Simulation summary

Within LC-ωPBE-D3(BJ)/SMD//B3LYP-D4 with no outer waters, the aqueous conversion of [Hf(C9H6NO)(OH)3(H2O)] (distorted octahedral, singlet, ligand bound by 1 phenolic O and 1 ring N) to [Hf(C9H7NO)(OH)4(H2O)] (octahedral, singlet, ligand bound by 1 phenolic O, protonated at ring N) (balanced by liquid water; ligand, in any protonation state: 8-hydroxyquinolinate) (remark: not checked against measurements) is found to have a change in standard Gibbs free energy at 25 °C of 28.0 kJ/mol.
Within r²SCAN-D4/SMD//B3LYP-D4, the aqueous-phase reaction between HCl and AlCl2(AsH2)(H2O) forming AsH3 and AlCl3(H2O) (undissociated solutes at 1 mol L⁻¹ in pure water, no explicit solvent molecules) (remark: checked against only a few measurements) is found to have a Gibbs free energy of reaction at 25 °C of -107.8 kJ/mol.
the gas-phase ion-pair dissociation e⁻ + BH2(NiPr2) → BH(NiPr2)⁺ + H⁻ + e⁻ was studied in CCSD(T)//ωB97X-D3(BJ) (remark: not checked against measurements), where its thermochemical threshold at 0 K equals 9.62 eV.
Cleavage fracture on a (111) plane decorated with Re_Ir substitutional defects in cubic iridium (Fm-3m, No. 225) (Γ_Re = 3.91 nm⁻² (1 per 4 primitive 2D cells), cell charge q = 0, cleaved between atomic planes spaced by 2.22 Å) was studied in r2SCAN, where its unrelaxed separation energy at an opening displacement of 0.25 Å equals 0.593 J/m², its unrelaxed separation energy at an opening displacement of 0.45 Å equals 1.452 J/m², its unrelaxed separation energy at an opening displacement of 0.65 Å equals 2.321 J/m², its unrelaxed separation energy at an opening displacement of 0.9 Å equals 3.244 J/m², its unrelaxed separation energy at an opening displacement of 1.4 Å equals 4.432 J/m² and its unrelaxed separation energy at an opening displacement of 2.2 Å equals 5.166 J/m².